crystal & space group & system & functional & result \\
\hline
RuCu$_3$Ti$_5$ & I$\bar{4}$m2 & - & PET-OMat-S (machine-learned potential) & lowest zone-center optical phonon frequency (negative if imaginary) -74.27 cm-1 \\
Rb$_2$CaH$_4$ & I4/mmm & - & LDA & orientationally averaged effective hole mass (harmonic average) 1.265 m0 \\
NbCu3Al & Cmcm & - & r2SCAN+SOC & electronic DOS in a window of about ±0.2 eV centered on the Fermi energy 0.442 states/eV per atom \\
Mg2Zn6SeSTe6 & Cm & - & r²SCAN & formation enthalpy -0.79 eV atom⁻¹ \\
Pb5Si4C3 & Pm & - & mTASK & calculated energy band gap 0.00 eV \\
Bi$_2$AsS & R$\bar{3}$m & - & N12 & electronic DOS in a window of about ±0.2 eV centered on the Fermi energy 0.387 states/eV per atom; Fermi velocity averaged over the Fermi surface 8.805 10⁵ m/s \\
C6H15N3O7 & P21 & at 3 GPa & GGA-PBEsol & calculated energy band gap 3.73 eV \\
Co5Al & P-62m & - & PBEsol+DMFT & maximum dynamically screened moment of a d shell in the paramagnetic state 0.604 μ_B; maximum equal-time d-shell moment 1.534 μ_B; mass enhancement factor 1.948 \\